DFT results

1. free-standing TiO₂(101) thin film (rutile, P42/mnm, 6 cation layers), (2×1) cell, 1 NH₃(ads)/50 Å² on each side: LDA on r2SCAN+rVV10 geometries (remark: not checked against measurements; these methods wrongly put other TiO2 phases below rutile) relative energy (bulk P42/mnm rutile plus free NH₃ at 0 K taken as zero) 211.3 meV per cation
2. C [Fd-3m], interstitial C next to interstitial C, charge -1, spin 1/2, about C1 symmetry, nucleus: C with 3 C at 1.28 to 1.38 Å, part of the defect, 2.4 Å from the atom with the most spin: HSE06 hybrid DFT isotropic ¹³C hyperfine coupling constant 4.19 MHz, anisotropic ¹³C HFC A_aniso (A∥ = A_iso + 2A_aniso) 5.18 MHz, N↑ − N↓ in the atom's Voronoi cell 0.037 electrons, net s-electron spin within the atom's projector augmented-wave sphere 0.001 electrons, N_p↑ − N_p↓ in the atom's PAW sphere 0.028 electrons
3. gas-phase reaction InMe2(NHiPr) → InHMe2 + HN=CMe2: transition-state theory on CCSD(T)//PBE0-D3(BJ) (remark: not checked against measurements) log10 of the high-pressure-limit unimolecular rate constant k∞ in s⁻¹ at 200 °C -0.9, log10 of the high-pressure-limit unimolecular rate constant k∞ in s⁻¹ at 300 °C 1.5, log10 of the high-pressure-limit unimolecular rate constant k∞ in s⁻¹ at 400 °C 3.3
4. rutile TiO2 with 1 N for O and 1 F for O in 8 formula units, lowest arrangement found, stress-free, space group Cm, the ideal rutile cell's axes a ≤ b, single domain at 0 K and fixed strain: r2SCAN+rVV10 with PBEsol's Born charges and ε∞ (remark: this method missed its lab check; undoped rutile TiO2 comes out much too soft) lowest principal static dielectric constant 87.7, middle eigenvalue of the static dielectric tensor 111, largest eigenvalue of the static dielectric tensor 164
5. amorphous In-Ga-Zn oxide (In:Ga:Zn = 4:1:1), In atom (bonded to 6 O; 3.48 Å from the defect) at an O vacancy holding one H (charge -1; as H on metal; the missing O was bonded to 4 In; nearest metals In at 1.8 Å, In at 2.0 Å, In at 2.6 Å, In at 2.8 Å and In at 3.4 Å): HSE06 on r2SCAN geometries (remark: such values missed their lab check, which had only other elements; a learned potential made the glass; it may ionize in a larger cell; metals trap two of the electrons, and in HSE06 such forms are almost never as stable as charge +1) ¹¹⁵In nuclear quadrupole coupling constant (C_Q) 104 MHz
6. aqueous cleavage of the B-N bond of B(OH)2-NHBH2 (a cluster model of boron nitride) by HF, 3 extra explicit H2O, [etchant] = 1 M, associative pathway: r2SCAN-D4/SMD//B3LYP-D4 (remark: this method missed its lab check; the change with temperature is unreliable) log10(k_Eyring/s⁻¹) per bond at 80 °C with 1 mol/L etchant 2.9
7. lone lithium atom on a free-standing one-layer 1H-NbS₂ membrane with one missing S atom in the top face, transition state for permeation through the layer: rev-vdW-DF2 z − z_mid, with z_mid the mid-plane of the sheet 0.25 Å, Bader charge on the Li atom 0.86 e, μ_Li (Hirshfeld) 0.00 Bohr magnetons, net spin moment 0 Bohr magnetons, nearest-neighbor Li–S distance 2.25 Å, nearest-neighbor Li–Nb distance 2.82 Å
8. zinc-blende-type GaN alloyed with Zr, with cation-site fractions of 6.25% Zr and 2.08% compensating vacancies, relaxed lattice parameters and positions (zero stress), one Ga₄₄Zr₃N₄₈ SQS, no configurational averaging: HSE06 on r2SCAN+rVV10 geometries (remark: this method missed its lab check) calculated bandgap (counting any defect levels) 2.37 eV
9. otherwise H-covered Si(110), band of the Si-H stretch of SiH bonded to Ge and two Si (one mode per cell) at the reacting site after the step Cl* + H* → HCl(g) (at two bonded surface atoms (Si-Cl and Ge-H)), 1.3 nm² cell: r2SCAN+rVV10 (remark: not checked against measurements; this method's intensities are noisy on Si and Ge, and weak ones by twofold or more; the product may have lower forms) IR intensity per cell from the dynamic dipole normal to the surface 5.2 km/mol
10. LiNbO3 [R3c], LiNbO3-type structure, in compression along [10-10], other stresses relaxed: r2SCAN meta-GGA (remark: past the first instability in r2SCAN) change in volume when compressed to 18% strain -10.1 %, change in volume when compressed to 20% strain -11.3 %, change in volume when compressed to 21% strain -11.9 %, change in volume when compressed to 22% strain -12.4 %
11. a-In–Ga–Zn–O with cation ratio In:Ga:Zn = 1:1:2, O atom (bonded to 1 In, 1 Ga and 2 Zn; to 1 In and 3 Zn without the defect; 3.96 Å from the defect) at an O vacancy (charge +2; the missing O was bonded to 2 Ga and 1 Zn; nearest metals Ga at 1.7 Å, Zn at 1.9 Å, Ga at 1.9 Å, Zn at 3.3 Å and In at 3.3 Å): LAK on r2SCAN geometries (remark: such values missed their lab check; a learned potential made the glass; the structure isn't a minimum in HSE06; includes a lasting rearrangement of the glass) C_Q (e²qQ/h) of ¹⁷O 1.69 MHz
12. ordered In₀.₁₂₅Al₀.₈₇₅N [Cm], La-for-In substitution (La_In), alloy with ordered site occupancies: HSE06 hybrid DFT La–N nearest-neighbour bond length for charge +1 2.23 Å, off-center displacement of La (charge state +1) 0.18 Å, La–N nearest-neighbour bond length for charge 0 2.25 Å, off-center displacement of La (charge state 0) 0.04 Å
13. intermediate in the aqueous cleavage of the Si-Si bond of Si(OH)3-SiH3 (a cluster model of silicon) by H2F3⁻, 3 further explicit waters, etchant at 1 mol/L, associative path; at this point: adduct: B3LYP-D4/C-PCM Si–Si_LG distance (LG: leaving group) 2.355 Å, d(Si–F) of the new bond 1.773 Å, angle between the newly formed bond and the leaving-group bond 87 deg
14. monoclinic HfO2 [P21/c], Zr on Hf's site next to interstitial H, charge +1, C1 symmetry, local vibrational mode: the 2nd highest of 2, a bend or wag of H across its bond to O: r2SCAN meta-GGA mode kinetic energy fraction on the defect H 0.89, fraction of the mode's kinetic energy on one O atom 0.98 Å from the defect H atom 0.07
15. (CH₃)₂NNH₂(ads) on NH-precovered Rh(111) with a NH areal density of 7.9 × 10^14 cm⁻², in-plane cell area 1.01 nm²: rev-vdW-DF2 (remark: this method missed its lab check on clean surfaces) adsorption energy (negative values indicate binding) -0.66 eV
16. EDA-assisted Si–Si hydrolysis step in aqueous silicon etching (cluster model Si(SiH₃)F₂-SiH₃), 3 extra explicit H2O, [etchant] = 1 M, associative pathway: r2SCAN-D4/SMD//B3LYP-D4 (remark: this method missed its lab check) complexation free energy at 25 °C (reactant complex minus separated reactants) 22.2 kJ/mol, first transition-state free energy with respect to infinitely separated reactants (silicon–oxygen bond formation and hydrogen transfer, 25 °C) 19.8 kJ/mol, free energy of intermediate 1 (adduct) at 25 °C with respect to the separated reactants -35.8 kJ/mol, relative Gibbs energy of the adduct INT2 (25 °C, separated reactants as zero) -17.3 kJ/mol, Gibbs energy of the third transition state relative to the separated reactants (Si-Si breaks, 25 °C) -0.5 kJ/mol, Gibbs free energy of intermediate 3 (bond cleaved, new group on the central atom) relative to the separated reactants at 25 °C -17.0 kJ/mol
17. alpha-Al2O3 [R-3c], C on O's site next to N on O's site, charge +2, spin 1/2, about C1 symmetry, nucleus: Al with 4 O at 1.78 to 2.06 Å, 1 N at 1.97 Å and 1 C at 2.14 Å, 2.14 Å from the atom with the most spin: PBEsol on HSE06 geometries (remark: the isotropic part lacks core polarization) isotropic component of the aluminum-27 hyperfine interaction 5.89 MHz, ²⁷Al dipolar hyperfine coupling b (A_∥ = a_iso + 2b) 4.16 MHz
18. amorphous SiO₂ film surface with an areal OH density of 4.1/nm², tetrakis(dimethylamido)zirconium adsorbed on a full inhibitor layer of bis(dimethylamino)dimethylsilane (bound by SiMe2(NMe2)2 + H* → SiC4H12N* + C2H7N; 2.1 per nm²), less one molecule per cell,, A = 1.45 nm² per cell: rev-vdW-DF2//r2SCAN+rVV10 (remark: not checked against measurements; one patch of a glass that a learned potential made; the reference layer relaxed to a lower form; the slab has a lower form) molecular E_ads, negative for exothermic adsorption -0.69 eV
19. gaseous Ir(allyl)(CO)⁺, doublet, cation of: (allyl)(carbonyl)iridium: ωB97X-D3(BJ) Ir Hirshfeld charge 0.47 e, Hirshfeld charge on the C3H5 (allyl) ligand 0.36 e, Hirshfeld charge on the CO ligand 0.17 e, Hirshfeld spin population on the Ir atom 0.98, Hirshfeld spin population on the allyl ligand 0.01, Hirshfeld fragment spin population ρ_spin of the carbonyl ligand 0.01
20. a-In–Ga–Zn–O with cation ratio In:Ga:Zn = 1:2:1, In atom (bonded to 5 O; 2.60 Å from the defect) at interstitial H (charge -1; as H on metal; nearest metals In at 1.8 Å, In at 2.6 Å, In at 3.2 Å, In at 3.4 Å and Ga at 3.4 Å): LAK on r2SCAN geometries (remark: such values missed their lab check, which had only other elements; a learned potential made the glass; usually not the lowest form at this charge) ¹¹⁵In nuclear quadrupole coupling constant (C_Q) 152 MHz
21. the reaction PtCl2(CO)2* + SiI3* → PtCl(CO)2* + SiClI3* on Si-terminated PtSi(011) (axes b < a < c): rev-vdW-DF2 (remark: this method puts whole depositions too far uphill; a pose with a barely broken bond is lower; a bond is so stretched that an adsorbate may be little more than its pieces) reaction energy at infinite separation of the adsorbed species 0.32 eV
22. otherwise H-terminated Si(001)-(2×1), reaction Ge2H6(g) → GeH3* + GeH3* (dissociative adsorption) at the two atoms of one dimer (bare Ge and bare Ge), A = 2.36 nm² per surface cell: transition-state theory on r2SCAN+rVV10 (remark: this method missed its lab check on barriers) log10 of the gas-surface reaction rate in s⁻¹ per free site at a reactant gas pressure of 1 Torr and 400 °C 0.2, log10 of the gas-surface reaction rate in s⁻¹ per free site at a reactant gas pressure of 1 Torr and 600 °C 0.5, log10 of the gas-surface reaction rate in s⁻¹ per free site at a reactant gas pressure of 1 Torr and 800 °C 0.7, log10 of the gas-surface reaction rate in s⁻¹ per free site at a reactant gas pressure of 1 Torr and 1000 °C 0.9, common logarithm of the rate constant in s⁻¹ for the adsorbed reactant to cross the barrier at 400 °C 7.7, common logarithm of the rate constant in s⁻¹ for the adsorbed reactant to cross the barrier at 600 °C 8.6
23. gas-phase ion-pair formation e⁻ + MoOCl(OEt) → MoCl(OEt)⁺ + O⁻ + e⁻: r2SCAN-D4//ωB97X-D3(BJ) (remark: not checked against measurements) 0 K thermochemical limit for the reaction 12.54 eV
24. gas-phase abstraction reaction of BCl₃ with CH₃ to give BCl₂ and CH₃Cl: ωB97X-D3(BJ) activation entropy at 298 K and 1 bar relative to the separated reactants on the doublet surface -126.7 J/(mol K), ΔE_ZPE (doublet TS minus separated reactants) 15.3 kJ/mol